CdHg2Te3 in F222, (110) facet, slab thickness = 6.0 Å
functional: DFT-HSE06
ionization potential: 5.58 eV

BaUSi2O8 in Cmcm, gallium-on-silicon substitution, sublattice concentration 1/4
functional: DFT-PBEsol
substitution energy: 5.45 eV